Crystal	Symmetry	Case	Functional	Remark	Result
In2GaSeS3	P3m1	+1.5% uniaxial strain along [11-20]	LDA	-	DOS near EF (about ±0.2 eV) 0.414 states/eV per atom
orthorhombic Pb2TiHfO6	Amm2	at 1.5 gigapascals	HSE03	-	calculated band-gap energy 3.1 eV
Cd6TeS2Se3	Cm	-	PBE	-	mean atomic volume 28 Å³ per atom
tetragonal BaTi2HfO6	I-42m	-	PBEsol	-	mass per unit volume 7.152 g/cm3; average nearest-neighbor distance ⟨dNN⟩ 2.088 Å; a-axis length 5.476 Å; unit cell dimension c 7.861 Å; average nearest-neighbor distance at the 6-coordinate Ti site 2.025 Å
zinc-blende SiGe	F-43m	uniaxially strained by +1% along [111]	PBEsol	-	lowest zone-centre optic mode frequency (negative when imaginary) 404.2 1/cm
CaSrSn2O6	Fm-3m	-	PBE	-	average electron effective mass 0.20 mₑ
HfZrTiSiO8	P2	+2% biaxial strain in the (100) plane	PBEsol	-	calculated Eg^dir 2.639 eV
orthorhombic lanthanum aluminate	Imma	-	LDA	-	harmonic mean of the directional hole effective masses 1.559 mₑ
Ga4AlP2As3	R3m	-1% biaxial strain in the (0001) plane	GFN1-xTB (tight binding)	-	mean atomic volume 23 Å³ per atom
monoclinic LuZrPtAu3	Cm	at 16 gigapascals	PBE	-	a-axis length 9.312 Å; lattice constant b 3.471 Å; unit cell dimension c 7.011 Å; mass per unit volume 16.61 g/cm3; average nearest-neighbor distance ⟨dNN⟩ 2.805 Å; distance from platinum to the closest atom in its first coordination shell 2.740 Å
Hg3Sb	Pmm2	on the lattice of Ag3Sb	r²SCAN	-	DOS near EF (about ±0.2 eV) 0.400 states/eV per atom; average Fermi velocity 9.962 10⁵ m/s
monoclinic PdNi3Ge2Si2	Pm	-	LDA	-	ΔHf -0.4 eV per atom
tetragonal Pb2SnTiO6	P4mm	at 6 gigapascals	PBEsol	-	a-axis length 3.957 Å; unit cell dimension c 7.999 Å; mass per unit volume 8.974 g/cm3; average nearest-neighbor distance ⟨dNN⟩ 2.071 Å; distance from tin to the closest atom in its first coordination shell 1.993 Å; distance from Sn to its farthest first-shell neighbor 2.161 Å
orthorhombic Cd3MgS2Se2	Cmm2	-	PBEsol	-	lowest zone-centre optic mode frequency (negative when imaginary) 45.05 1/cm
monoclinic Mg3CdZn2O6	Cm	uniaxially strained by -1.5% along [010]	PBEsol	-	a-axis length 17.42 Å; lattice constant b 3.258 Å; unit cell dimension c 5.273 Å; mass per unit volume 4.574 g/cm3; average nearest-neighbor distance ⟨dNN⟩ 1.982 Å; distance from zinc to the closest atom in its first coordination shell 1.960 Å
trigonal Co2Pd	P-3m1	uniaxially strained by +1.5% along [0001]	r²SCAN	-	DOS near EF (about ±0.2 eV) 0.842 states/eV per atom; average Fermi velocity 3.793 10⁵ m/s; spin polarisation of the electronic states near the Fermi level -64.67 %; max. atomic spin moment ms 1.992 Bohr magnetons
cubic CsKTeCl6	F-43m	biaxially strained by +4.5% in the (111) plane	PBE	doubtful	average electron effective mass 0.77 mₑ
monoclinic NbWTi2O8	Pm	biaxially strained by +3.6% in the (100) plane	PBEsol	-	DOS near EF (about ±0.4 eV) 0.510 states/eV per atom; energy difference ΔE with respect to the unstrained lattice 23.59 meV atom⁻¹; direction-averaged in-plane stress σip (positive for tension) 9.704 GPa
tetragonal PbSb2Te4	I-4m2	at 3 gigapascals	PET-MAD-S 1.6 (machine-learned potential)	-	mean atomic volume 33 Å³ per atom
ZrPtS4	P2/c	-	PBE+D3(BJ)	-	mean atomic volume 20 Å³ per atom
trigonal MgZn2O3	P3m1	-	r²SCAN	-	shear modulus (VRH average) 44.33 GPa; VRH Young's modulus 120.4 GPa; C11 223.0 GPa; C12 110.8 GPa; C13 91.45 GPa
Al4PAs2Sb	Pm	-	PBEsol	-	mean atomic volume 24 Å³ per atom
tetragonal YCoGa5	P4/mmm	-	PET-MAD-S 1.6 (machine-learned potential)	-	lowest zone-centre optic mode frequency (negative when imaginary) 83.80 1/cm
orthorhombic HfVNb2Si8	Imm2	-	PBE	-	DOS near EF (about ±0.4 eV) 0.445 states/eV per atom